Computed values

At the LDA level, a neutral Se-on-S antisite defect (Se_{S}) in trigonal HfSSe (space group P3m1) ((0001) biaxial strain ε = +1.5%, 27-atom cell, relative to the pure elements) (remark: doubtful: it includes the strain energy of another functional's geometry) shows a defect formation enthalpy ΔHf of 0.51 eV.
According to MS2, the (1 0 0) surface of tetragonal LaRhGe3 (space group I4mm) (8.8 Å thick film) (remark: doubtful: it includes the strain energy of another functional's geometry) has a specific surface energy of 1.18 J/m².
At the PBEsol level, the (1 0 0) surface of monoclinic Ta5NbC6 (space group C2/m) (9.4 Å thick film) shows a mean nearest-neighbor separation of 2.159 angstrom, a slab thickness between the outermost nuclei of 7.904 angstrom and a minimum nearest-neighbour distance of 2.089 angstrom.
According to SevenNet-0+D3(BJ) (machine-learned potential), monoclinic In2AlN2P (space group Cm) has a K0 of 95 GPa.
According to r2SCAN, a substitutional Nb impurity at the Mo site (Nb_{Mo}) in hexagonal ordered W0.5Mo0.5S2 (space group P-6m2) (+2% (0001) epitaxial strain, dopant fraction 1/4) (remark: doubtful: it includes the strain energy of another functional's geometry) has a substitutional energy of -0.52 eV.
According to PBEsol, the (11-20) surface of CoAgCu2 (space group P-6m2) (5.2 Å film) (remark: doubtful) has a DOS spin polarization near EF of -45.67 %.
According to r2SCAN+D3(BJ), a sheet of BaSnF4 (space group P4/nmm) (2 layers) has a VBM depth below vacuum of 5.92 eV.
At the r2SCAN level, a neutral Y-on-Sc antisite defect (Y_{Sc}) (site 2 of 2) in rhombohedral YSc2In2N5 (space group R3m) (pure-element reservoirs, 30-atom supercell) shows a defect formation enthalpy ΔHf of 0.52 eV.
In the lab, the (110) surface of InSb (F-43m) shows an electron affinity of 4.59 eV (single crystal, (110) face, photoelectric threshold minus gap). According to r2SCAN, the (110) surface of zinc-blende InSb (space group F-43m) (4.6 Å film) has an electron affinity (EA) of 3.70 eV.
At the rev-vdW-DF2 level, NiSnBr6 (space group R3) shows a magnetization M of 0.25 μ_B/atom.
At the r2SCAN level, the (11-20) surface of hexagonal LiO (space group P63/mmc) (7.9 Å thick film) (remark: doubtful: it includes the strain energy of another functional's geometry) shows a specific surface energy of 1.04 J/m².
According to PBEsol, rhombohedral AlInO3 (space group R32) has a formation energy from the elements of -2.32 eV per atom.
According to PBE, the (001) surface of CdAs (space group Pbca) (8.2 Å film) has a specific surface energy of 0.33 J/m².
At the PBE level, a substitutional S impurity at the C site (S_{C}) (site 1 of 4) in tetragonal ordered Hf0.875Zr0.125C (space group P4/mmm) (with 12.5% sulfur) shows a DOS within ~0.4 eV of EF of 0.195 states/eV per atom.
At the PBE level, tetragonal LaNi2Ge2 (space group I4/mmm) shows a DOS within ~0.2 eV of EF of 0.783 states/eV per atom.
According to PBE, orthorhombic Pt3NiSi4 (space group Cmc21) has an average volume per atom of 14.7 Å³ per atom.